{"formula": "orthorhombic Zr15WN16 (001) surface", "sg": "Cmmm, no. 65", "xc": "DFT (r2SCAN)", "surface energy [J/m2]": 1.54}
{"formula": "hexagonal TiVMoN3 (21-31) surface", "sg": "P-62c, no. 190", "xc": "DFT (r2SCAN)", "surface energy [J/m2]": 3.18}
{"formula": "hexagonal Tl2ThTe3 (0001) surface", "sg": "P6_3/mcm, no. 193", "case": "alt. termination", "xc": "r²SCAN+rVV10", "surface energy [J/m2]": 0.31}
{"formula": "cubic LiCoC4O4 (100) surface", "sg": "P-43m, no. 215", "case": "nonmagnetic calculation", "xc": "DFT (r2SCAN)", "surface energy [J/m2]": 0.17}
{"formula": "rhombohedral CaHf2ZrN4 (0001) surface", "sg": "R-3m, no. 166", "xc": "DFT (r2SCAN)", "surface energy [J/m2]": 1.73}
{"formula": "MnSn5O12", "sg": "Pmmm", "case": "(110) surface", "xc": "r²SCAN+rVV10", "remark": "may be polar", "surface energy [J/m2]": 1.73}
{"formula": "rhombohedral ordered Ga0.5Al15.5Sb19 (0001) surface", "sg": "R3, no. 146", "xc": "r²SCAN+rVV10", "remark": "may be polar", "surface energy [J/m2]": 0.84}
{"formula": "rhombohedral BiTi6S13F (0001) surface", "sg": "R3, no. 146", "xc": "r²SCAN+rVV10", "surface energy [J/m2]": 0.10}
{"formula": "monoclinic AlTaO4 (11-1) surface", "sg": "P2/c, no. 13", "xc": "DFT (r2SCAN)", "surface energy [J/m2]": 1.17}
{"formula": "orthorhombic ZnSiN2", "sg": "Pna21", "case": "(210) surface", "xc": "r²SCAN+rVV10", "surface energy [J/m2]": 2.48}
{"formula": "cubic Ni2BeAl (331) surface", "sg": "Fm-3m, no. 225", "case": "nonmagnetic calculation", "xc": "DFT (r2SCAN)", "surface energy [J/m2]": 2.19}
{"formula": "trigonal ordered Ge0.25Si0.75 (01-13) surface", "sg": "P-3m1, no. 164", "xc": "DFT (r2SCAN)", "surface energy [J/m2]": 1.35}
{"formula": "tetragonal Cu2AuTaTe4 (100) surface", "sg": "P-42m, no. 111", "xc": "r²SCAN+rVV10", "surface energy [J/m2]": 0.53}
{"formula": "Hf9C6As4", "sg": "P-3m1", "case": "(0001) surface", "xc": "DFT (PBEsol)", "surface energy [J/m2]": 0.22}
{"formula": "tetragonal Na2Th2Ir5Si5 (001) surface", "sg": "P4/mmm, no. 123", "xc": "r²SCAN+rVV10", "surface energy [J/m2]": 0.27}
{"formula": "trigonal NaAg2Te2 (10-13) surface", "sg": "P-3m1, no. 164", "xc": "DFT (r2SCAN)", "surface energy [J/m2]": 0.27}
{"formula": "Lu2CdSe4", "sg": "Fd-3m", "case": "(310) surface", "xc": "r²SCAN+rVV10", "surface energy [J/m2]": 0.80}
{"formula": "rhombohedral Ca3Ag2Al7 (01-15) surface", "sg": "R-3m, no. 166", "xc": "DFT (r2SCAN)", "surface energy [J/m2]": 1.06}
{"formula": "monoclinic Zn7Ge(SH)16 (111) surface", "sg": "C2, no. 5", "xc": "DFT (r2SCAN)", "surface energy [J/m2]": 0.25}
{"formula": "tetragonal Ac3Ni4Rh2B6C3 (114) surface", "sg": "I4/mmm, no. 139", "case": "nonmagnetic calculation", "xc": "DFT (PBEsol)", "surface energy [J/m2]": 1.49}
{"formula": "cubic Ti4Os2O (100) surface", "sg": "Fd-3m, no. 227", "xc": "DFT (r2SCAN)", "surface energy [J/m2]": 2.48}
{"formula": "orthorhombic MgB2C (001) surface", "sg": "Cmcm, no. 63", "xc": "DFT (r2SCAN)", "surface energy [J/m2]": 1.52}
{"formula": "triclinic Nd6Mg3O2N2Se6F2 (-212) surface", "sg": "P-1, no. 2", "xc": "DFT (r2SCAN)", "surface energy [J/m2]": 0.60}
{"formula": "tetragonal LiHg2InS4 (102) surface", "sg": "I-4, no. 82", "xc": "r²SCAN+rVV10", "surface energy [J/m2]": 0.52}
{"formula": "trigonal PbHg2Sc3Hf3N5 (0001) surface", "sg": "P3m1, no. 156", "xc": "DFT (r2SCAN)", "surface energy [J/m2]": 0.23}
{"formula": "monoclinic LaNi2In2 (40-1) surface", "sg": "C2/m, no. 12", "case": "nonmagnetic calculation", "xc": "DFT (PBEsol)", "surface energy [J/m2]": 1.03}
{"formula": "monoclinic CuO (010) surface", "sg": "P2_1/c, no. 14", "xc": "r²SCAN+U+rVV10", "surface energy [J/m2]": 1.31}
{"formula": "tetragonal SiTe4O4F20 (101) surface", "sg": "I-4, no. 82", "xc": "r²SCAN+rVV10", "surface energy [J/m2]": 0.08}
{"formula": "orthorhombic Mg5O4Te (010) surface", "sg": "Cmcm, no. 63", "xc": "DFT (r2SCAN)", "surface energy [J/m2]": 0.04}
{"formula": "tetragonal Al8F25 (211) surface", "sg": "P-42m, no. 111", "xc": "DFT (r2SCAN)", "remark": "may be polar", "surface energy [J/m2]": 0.94}
{"formula": "wurtzite AlSb (11-20) surface", "xc": "DFT (r2SCAN)", "surface energy [J/m2]": 0.58}
{"formula": "cubic SnWO4 (211) surface", "xc": "DFT (r2SCAN)", "surface energy [J/m2]": 0.30}